DFT results

compound	space group	case	theory	result
pentasodium aluminate	P2₁/m, no. 11	-	r²SCAN	density 2.77 g/cm³; cohesive energy 4.00 eV/atom
AgCuGaBS₄	P222₁, no. 17	phosphorus replacing sulfur (P_S)	r2SCAN+rVV10	room-temperature width of the acceptor's emission band 0.20 eV
Ti₂Si(130) surface	Immm, no. 71	-	r²SCAN	work function 4.1 eV
Zn₃CoSe₄	I-42m, no. 121	-	r²SCAN	largest atomic moment 2.38 μB; magnetisation 0.00 T; lead of parallel spins over the best other order -16 meV per magnetic atom